| Crystal | Space group | Theory | Compression modulus [GPa] |
|---|---|---|---|
| CrSe2 (chromium diselenide) | C2/m, #12 | DFT (r2SCAN) | 25 |
| LiPa3O8 | Pm-3m, #221 | DFT (r2SCAN) | 195 |
| ZrGe2 (zirconium digermanide) | I4_1/amd, #141 | DFT (r2SCAN) | 117 |
| MnPt5 | Cmmm, #65 | DFT (r2SCAN) | 239 |
| Na17CaMg18RhBi17 | Cm, #8 | r2SCAN+rVV10 | 28 |
| Ir3AuBi8 | R-3, #148 | r2SCAN+rVV10 | 95 |
| K4GaNbN4 | Pban, #50 | DFT-PBEsol | 49 |
| Ga2Cr5S8 | C2/m, #12 | DFT (r2SCAN) | 58 |
| Sr2ZnP2 | Cmc2_1, #36 | r2SCAN+rVV10 | 52 |
| Rh3TlAl2 | P4/mmm, #123 | DFT-PBEsol | 178 |
| BiCu6Mg4SbO12 | P-31m, #162 | r2SCAN+rVV10 | 126 |
| Pd5PtSnSi2 | Pm, #6 | DFT (r2SCAN) | 174 |
| Ir2Au2Be3 | I4/mmm, #139 | DFT (r2SCAN) | 195 |
| SmRu2Ge2 | I4/mmm | DFT (r2SCAN) | 141 |
| Mn5O8 | R-3m, #166 | r2SCAN+U | 160 |
| KNi10Ge5 | P4/mmm, #123 | DFT (r2SCAN) | 87 |